Calculated properties

Calculations on an O atom (bonded to 1 In, 1 Ga and 2 Zn; 2.80 Å from the defect) at interstitial H (charge -1; as a hydroxyl; nearest metals Ga at 2.3 Å, Ga at 2.4 Å, Ga at 2.7 Å, Zn at 2.7 Å and Zn at 2.7 Å) in InGaZnO₄ (amorphous) with DFT (r2SCAN) (remark: not checked against measurements; a learned potential made the glass; the structure isn't a minimum in HSE06; it may ionize in a larger cell; metals trap two of the electrons, and in HSE06 such forms are almost never as stable as charge +1; includes a lasting rearrangement of the glass; without the cell's charged background, about 0.2 eV higher per unit of positive charge; with the core hole its sign may differ) yield an initial-state O 1s core-level binding energy shift relative to the O average in the defect-free film of 0.50 eV and a change in the atom's initial-state O 1s binding energy on introducing the defect of 0.36 eV.
With transition-state theory on rev-vdW-DF2//r2SCAN+rVV10, we obtain for the reaction MoCl5 → MoCl4* + Cl* at a full inhibitor layer of butylphosphonic acid (bound by BuPO3H2 → PC4H10O3* + ½ H2; 5.4 per nm²) on bare W(110) surface (1.48 nm² cell, gas at 10 Pa) (remark: not checked against measurements; a by-product's leaving isn't counted; a product has no bond to the surface, and might desorb; an unconfirmed saddle; each molecule is taken to wait as the bound ion; other bonds change too; the adsorbed precursor is ionized, so this holds only at about one per cell; the product can fall back, so it assumes a further step that takes 1 s; with estimated vibrations) a log₁₀ of the net reaction rate per surface site (s⁻¹) at 250 °C, side reactions ignored of -6.9, a log₁₀ of the net reaction rate per surface site (s⁻¹) at 400 °C, side reactions ignored of -6.6 and a log₁₀ of the net reaction rate per surface site (s⁻¹) at 550 °C, side reactions ignored of -7.9.
Calculations on C at the Σ13(431)[-111] symmetric tilt GB in bcc Mo (interstitial, 0.99 solute atoms per nm²) with PBEsol + Landauer transport (remark: the same calculation in r2SCAN missed its lab check on pure metals' clean boundaries; may not be converged) yield an excess specific resistance relative to the clean boundary of 0.013 fΩ m², a specific resistance of 0.783 fΩ m², an average electron reflection coefficient of 49.0 % and a Landauer G/A of 0.6259 ×10¹⁵ S/m².
With DFT (r2SCAN), we obtain for Al2O3 in R-3c (corundum-type structure, in tension along [10-11], other stresses relaxed) (remark: this method missed its lab check) an ideal tensile strength (first maximum of the true stress) of 31.8 GPa and a normalised ideal strength σid/E of 0.075.
With one-shot HSE06 on r2SCAN+rVV10 orbitals and geometries, we obtain for a free-standing (100) slab of antipolar orthorhombic (Pbca) HfO₂ with 3 cation layers (indexed on a 10.0 × 5.2 × 5.0 Å cell, bare) (remark: not checked against measurements; it may have no barrier to the lower form; only metastable; the k-mesh can miss a band edge) an ionisation energy I measured to the upper of the slab's two vacuum levels of 8.05 eV, an ionization energy of the surface with the lower vacuum level of 7.80 eV, an electron affinity referenced to the higher of the slab's two vacuum levels of 3.13 eV, a χ (surface with lower E_vac) of 2.89 eV and a calculated E_gap (counting any surface states) of 4.91 eV.
Calculations on the etch step (*Ge)2Si(OH)2 + H2O(g) → (*Ge)Si(OH)3 + *GeH (H2O breaking the Si-Ge back bond; once the site has reacted with 1 H2O) on Si₀.₅Ge₀.₅(100)(2×1) with two H per dimer (one on each atom) (at the Si that starts bonded to O at 1.64, O at 1.65, Ge at 2.38 and Ge at 2.39 Å, whose 2.38 Å bond breaks, 1.22 nm² cell) with r2SCAN+rVV10 (remark: one random arrangement of the alloy; so low a frequency is only rough) yield a transition-state imaginary frequency ν‡ (lower limit) of 75 1/cm.
Calculations on the initial uptake of HfCl4 after the inhibitor benzotriazole (100 Pa; a full layer wherever it stays) on bare W(110) surface relative to amorphous SiO₂ with 4.1 OH nm⁻² (precursor at 10 Pa) with transition-state theory on r2SCAN+rVV10 (no better than guessing on published processes) (remark: this method missed its lab check on sticking probabilities; first steps on ideal surfaces, not a film's selectivity; one patch of a glass that a learned potential made; the slab has a lower form; this approach missed its lab check on selectivity; uptake on SiO2 may be too low; uptake on W(110) may be too high) yield a log10[uptake rate on W(110) / uptake rate on SiO₂] at 150 °C of 0.0 and a log10[uptake rate on W(110) / uptake rate on SiO₂] at 250 °C of 1.4.
With rev-vdW-DF2, we obtain for an adatom of C on free-standing monolayer 1T-SnS2 (remark: depends on the cell's size; the same atoms are lower as another defect; such values missed their lab check) a (1-/2-) charge transition level above the VBM of 2.24 eV, a (1-/2-) charge transition level below the CBM of -0.75 eV and an ε(-1/-2) − E_vac of -4.71 eV.
With ωB97M-V//ωB97X-D3(BJ), we obtain for the gas-phase dissociative ionization e⁻ + YHCl2 → YHCl + Cl⁺ + 2 e⁻ (remark: not checked against measurements) a thermodynamic threshold (T = 0 K) of 18.40 eV.
With hybrid DFT (HSE06), we obtain for vanadium (V, which isn't a vacancy) on Si's site in GeSi3 in P-4m2 (an ordered alloy, on the 2g site with 2 Si + 2 Ge neighbours at a mean 2.38 Å) (remark: less sure for a partly filled d or f shell; this method missed its lab check) a (0/1-) charge transition level above the VBM of 0.09 eV and a (0/1-) charge transition level below the CBM of 0.84 eV.
Calculations on a tin-vacancy complex in Si (charge -1, spin 1/2, about C2h symmetry) with DD-PBE0 on HSE06 geometries (remark: sensitive to the k-mesh) yield a total spin population on the Si atoms of 1.00 electrons and a total spin population on the Sn atoms of 0.00 electrons.
With PBEsol on rescaled r2SCAN geometries, we obtain for a suspended 1.31 nm diameter [100]-oriented nanowire of Ag in Fm-3m (32 atoms per repeat, 300 K, current along the wire) (remark: not checked against measurements) a ballistic conductance Gb of 13.7 G₀, an area-specific ballistic conductance G_bal/A of 0.806 ×10¹⁵ S/m², a ballistic G/A as a fraction of the bulk value of 0.926 and a (σ/τ)/(σ/τ)_bulk at equal constant τ of 0.662.
Calculations on iridium in an interstitial position in beta-Si₃N₄ (net spin 1 μB at charge -2 and 0 μB at charge -3, in a metastable form at charge -3) with DFT (r2SCAN) (remark: one charge is never the lowest (negative U); such barriers missed their lab check, and real ones can be far lower) yield a classical barrier for electron capture at charge state -2 (configuration-coordinate diagram) of 0.12 eV and a Marcus electron-capture barrier, q = -2 of 0.15 eV.
Calculations on adsorbed OCCHCO on Ru(10-11) with rev-vdW-DF2 yield a shortest adsorbate-to-substrate O–Ru bond distance of 2.07 angstrom, a shortest adsorbate-to-substrate C–Ru bond distance of 2.05 angstrom, a length of the longest O-C bond within the adsorbed species of 1.37 angstrom, a d_max(C-C) within the adsorbate of 1.44 angstrom and an intra-adsorbate C–H bond length of 1.10 angstrom.
Calculations on an O atom (neighbours Ga at 1.85 Å (which has 4 O), Ga at 1.86 Å (5 O), Zn at 2.05 Å (4 O); H at 2.14 Å; 2.14 Å from the defect) at interstitial H (charge 0; as H on metal; nearest metals Zn at 1.8 Å, Ga at 2.7 Å, Zn at 2.9 Å, In at 2.9 Å and In at 3.2 Å) in amorphous 1:1:2 indium-gallium-zinc oxide with LAK on r2SCAN geometries (remark: a learned potential made the glass; the structure isn't a minimum in HSE06; this form is never the stable one in HSE06) yield a s-orbital spin population in the atom's PAW sphere of 0.006 electrons and a p component of the local spin magnetization in the PAW sphere of 0.077 electrons.
With RPBE, we obtain for pseudomorphic Co on Mo(110) (remark: the same calculation in r2SCAN+rVV10 missed its lab check on wetting) a per-atom energy of deposited monolayer 1 relative to the unstrained bulk metal (negative if the film wets the substrate) of 0.02 eV, a layer 2 addition energy per atom, relative to the equilibrium bulk metal of 0.24 eV, a layer 3 addition energy per atom, relative to the equilibrium bulk metal of 0.27 eV, a change in surface energy on adding the first monolayer, relative to the bulk metal of 0.05 J/m2 and a binding energy per atom of the first monolayer relative to free atoms (positive = bound) of 4.33 eV.
With rev-vdW-DF2, we obtain for surface-bound Ta(C₂H₄)Cl₄ on aluminum-terminated Al₃Ta(110) a q_ads (Bader) of -2.02 e, a work-function difference between the surface with and without the adsorbate, one adsorbate per 1.4 nm² of 0.90 eV and a highest harmonic wavenumber of the adsorbate of 3062 1/cm.
With r2SCAN + SOC, we obtain for Al1 Lu3 Ni8 in P6₃/mmc (r2SCAN structure) a ballistic-limit conductance per cross-sectional area, current crossing the (0001) plane of 0.454 ×10¹⁵ S/m², a ballistic-limit conductance per cross-sectional area, current crossing the (10-10) plane of 0.308 ×10¹⁵ S/m², a ballistic-limit conductance per cross-sectional area, current crossing the (11-20) plane of 0.314 ×10¹⁵ S/m² and a ballistic-limit conductance per cross-sectional area, current crossing the (10-11) plane of 0.335 ×10¹⁵ S/m².
With RPBE + Boltzmann transport, we obtain for alpha-Ti in P6₃/mmc (remark: the lattice has imaginary phonons at 295 K in one or more functionals; the mean free path is too short for Boltzmann transport to be reliable) an a-axis phonon-limited resistivity at 295 K of 45.0 μΩ-cm, an electron-phonon resistivity at 295 K along [001] of 45.3 μΩ-cm and a ρph,avg at 295 K (average over directions) of 45.1 μΩ-cm.
Calculations on the gas-phase dissociative ionization e⁻ + NEtMe2 → (CH3)2NCHCH3 + H⁺ + 2 e⁻ (parent molecule: ethyldimethylamine) with ωB97M-V//ωB97X-D3(BJ) yield a thermodynamic threshold (T = 0 K) of 17.29 eV.
With a collision-limit estimate on r2SCAN-D4//PBE0-D3(BJ), we obtain for the gas-phase reaction Zr(iPr)4 → Zr(iPr)3 + iPr (remark: not checked against measurements) a common logarithm of an upper bound on the high-pressure-limit rate constant in s⁻¹ at 200 °C of -7.4, a common logarithm of an upper bound on the high-pressure-limit rate constant in s⁻¹ at 300 °C of -2.7 and a common logarithm of an upper bound on the high-pressure-limit rate constant in s⁻¹ at 400 °C of 0.7.
Calculations on the aqueous acid–base equilibrium [Mn(OH)₃(H₂O)₃] ⇌ H⁺ + [Mn(OH)₄(H₂O)₂]⁻ with LC-ωPBE-D3(BJ)/SMD//B3LYP-D4 with no outer waters and a literature proton hydration energy (remark: the same calculation in ωB97M-V/SMD missed its lab check; the method's mean absolute error on like measurements is 4.1 log units; a structure keeps a stray imaginary mode) yield an acid dissociation exponent at 25 °C of 10.7.
With rev-vdW-DF2//r2SCAN+rVV10, we obtain for the reaction Li(CH3CN)* + F* → Li vacancy + LiF(CH3CN)(g) at a top Li atom (originally bonded to 5 F) on LiF(100) facet (1.18 nm² cell) (remark: not checked against measurements) an energy to desorb the etch product of 3.22 eV.
With DFT (r2SCAN), we obtain for a complex of hydrogen in an interstitial position and a carbon substitutional on silicon in alpha-quartz SiO₂ (charge +1, C1 symmetry, local vibrational mode: the highest of 6, mainly a stretch of O-H) a harmonic vibrational frequency of 3687 1/cm, a harmonic vibrational frequency of the deuterated defect (H → D) of 2684 1/cm and a harmonic LVM frequency with one ¹⁶O located 0.97 Å from the defect H replaced by ¹⁸O of 3675 1/cm.
Calculations on a 3-atom W cluster on TiN(111), with a full layer of F in the places of the next N (unreacted with the surface) with DFT (PBEsol) (remark: the same calculation in r2SCAN+rVV10 missed its lab check; rests on an intact structure that is metastable against reacting with the surface; an idealized termination) yield an energy of the heaped or upright form less the flat-lying form of -0.12 eV.
Calculations on Pt on Mo's site in free-standing monolayer 2H-MoTe2 with dielectric-dependent range-separated hybrid r2SCAN (remark: a charge is only barely stable; such values missed their lab check) yield a (2+/1+) charge transition level above the VBM of 0.03 eV, a (2+/1+) charge transition level below the CBM of 1.87 eV and an ε(+2/+1) − E_vac of -5.37 eV.
Calculations on a C atom (bonded to 2 H and 2 C; C-C 1.52 Å) of intact adsorbed BuSH on pristine Ir(111) (coverage 0.98 per nm²) with r2SCAN ΔSCF on r2SCAN+rVV10 geometries (remark: its lab check passed, but had no case like this) yield a C 1s core-level binding energy relative to EF (calibrated against one experimental peak) of 284.39 eV.
With HSE06 ΔSCF on r2SCAN geometries, we obtain for a complex of a nitrogen self-interstitial and a germanium substitutional on gallium in Ga1 N1 (charge 0, atom: N with 1 Ge at 1.90 Å and 3 Ga at 1.98 to 1.99 Å, 1.9 Å from the defect) (remark: such values missed their lab check) a N 1s binding energy shift with respect to the pristine bulk of 0.52 eV.
Calculations on copper in an interstitial position in N1 Zr1 in Fm-3m with DFT (r2SCAN) (remark: not checked against measurements; it pushes an atom of N off its site) yield a Cu defect formation energy (reference: elemental bulk Cu) of 7.12 eV.
Calculations on the gas-phase reaction AsH2(vinyl) → AsH3 + C2H2 with ωB97M-V//PBE0-D3(BJ) (remark: not checked against measurements) yield an enthalpy of reaction at 298 K of 144.9 kJ mol⁻¹, a ΔG (298 K, 1 bar) of 106 kJ mol⁻¹, a ΔG (500 K, 1 bar) of 80 kJ mol⁻¹ and a ΔG (700 K, 1 bar) of 53 kJ mol⁻¹.
Calculations on the reaction CH2NH* → CH2N* + H* on Mo/N-terminated β-Mo2N(001) with harmonic transition-state theory on r2SCAN+rVV10//rev-vdW-DF2 (remark: the same calculation in rev-vdW-DF2 missed its lab check on barriers) yield a log10(kf/s⁻¹) at 200 °C of 1.1, a log10(kf/s⁻¹) at 300 °C of 3.3, a log10(kf/s⁻¹) at 400 °C of 4.8, a lg(k_rev/s⁻¹) at 300 °C, site-normalised, unit coverages of 2.2 and a log10 of the reaction probability per incident gas molecule at 300 °C of 0.0.
With r2SCAN on r2SCAN+rVV10 geometries, we obtain for adsorbed atomic H on pristine Rh(111) (coverage 1.01 per nm²) a post-adsorption work function φ of 5.16 eV.